DFT results

At the MS0 level, SrMgInAl2 (Imm2) shows a calculated band gap of 0.00 eV.

At the DFT-r2SCAN level, Ta3B2 (#127) shows a phonon-limited resistivity at 300 K of 9.2 μΩ cm.

At the rVV10 level, Ag2ZnGeS2Se2 (#42) shows a calculated band gap of 0.00 eV.

At the DFT-r2SCAN level, Ag2SiTe3 (#44) shows a lattice constant a of 4.349 Å, a lattice constant b of 13.09 Å, a lattice constant c of 6.430 Å, a density of 5.684 g/cm³ and a mean distance to the nearest neighbour of 2.611 Å.

According to DFT-r2SCAN, CaPdAuZn (R3m) (on the lattice of CaPdCuZn) has a mean distance to the nearest neighbour of 2.677 Å and a mean distance from the Au site to its 10 nearest neighbours of 2.845 Å.

At the MACE-MPA-0 (machine-learned potential) level, ordered RbKSe0.75S0.25 (#6) shows a shear modulus (Hill average) of 8.70 GPa, a Young's modulus (Hill average) of 22.23 GPa, a highest zone-centre vibration of the computed cell of 170.2 cm⁻¹, an energy of mixing from RbKS and RbKSe in the Pnma structure of 3.038 meV/atom, a Poisson's ratio (Hill average) of 0.278 and a longitudinal speed of sound in a polycrystal of 3.092 km/s.

At the HISS+SOC level, La4SeS3Cl4 (#6) shows a mean electron effective mass of 0.61 m_e.

According to MACE-MPA-0 (machine-learned potential), InAlBP3 (P3m1) (on the lattice of InAlBAs3) has a lowest optical phonon at the zone centre (negative if imaginary) of 74.46 cm⁻¹.

At the optB88-vdW level, Ca4La4IrRu (I4/mmm) shows a volume of 35.8 Å³/atom.

At the HSE06+D3(BJ) level, In3Ga3SSe5 (Cm) (+1% biaxial strain in the (001) plane) shows a calculated smallest direct gap of 1.485 eV, an energy relative to the unstrained cell of 1.079 meV/atom and a mean in-plane stress, positive in tension of 0.657 GPa.

At the DFT-r2SCAN level, magnesium silicide (Mg2Si) (#225) (biaxially strained by +2% in the (001) plane) shows a lowest optical phonon at the zone centre (negative if imaginary) of 245.2 cm⁻¹.

At the DFT-r2SCAN level, K3NaSiCN4 (#8) (remark: doubtful) shows a hole mass (harmonic mean over directions) of 3.842 m_e.

At the DD-PBE0 level, KB3S5 (P1) shows a calculated band gap of 4.40 eV.

According to optB88-vdW, ScZrMo4 (#216) has a calculated band gap of 0.00 eV.

At the r2SCAN+D3(BJ)-ATM level, SrMgO2 (#152) shows a mean electron effective mass of 0.41 m_e.

When unstrained As2Se3 (phase not stated) is measured, the smallest direct gap is 2.0 eV (single crystal, 300 K, optical absorption). At the r2SCAN+D3(BJ) level, As2Se3 (C2/m) (-1.5% uniaxial strain along [100]) shows a calculated smallest direct gap of 0.797 eV.

At the DFT-PBEsol level, Pb2SnSSe2 (#44) shows a formation energy of -0.51 eV/atom.

According to PET-OMAD-S (machine-learned potential), Nb2Ru (#164) (under 8 GPa) (remark: without LO-TO splitting) has a highest zone-center phonon frequency of 249 cm-1.

At the DFT-r2SCAN level, SrCaNI (P-3m1) (-1.5% biaxial strain in the (0001) plane, other dimensions held) shows a static dielectric constant of 13.3.

According to r2SCAN+SOC, BaAuSi (#194) has a formation energy of -0.69 eV/atom.

At the rVV10 level, ThSe2Cl2 (#12) (biaxially strained by -1.5% in the (001) plane) shows a lowest optical phonon at the zone centre (negative if imaginary) of 35.07 cm⁻¹.

According to DFT-PBEsol, CaIn4Bi2 (#12) has a lattice constant a of 11.11 Å, a lattice constant c of 7.906 Å, a density of 7.969 g/cm³, a mean distance to the nearest neighbour of 3.227 Å, a β of the conventional cell of 102.7 ° and a mean distance from Bi to its 12 nearest neighbours of 3.413 Å.

At the SG4 level, alpha-VIr (Cmmm) (+2.4% uniaxial strain along [010]) shows a density of states within about 0.2 eV of the Fermi level of 0.743 states/eV per atom, a mean Fermi velocity of 2.492 10⁵ m/s, an energy relative to the unstrained cell of 6.217 meV/atom and a uniaxial stress, positive in tension of 6.218 GPa.

According to DFT-HSE06, GeO2 (I-4m2) has a highest zone-centre vibration of the computed cell of 984.3 cm⁻¹.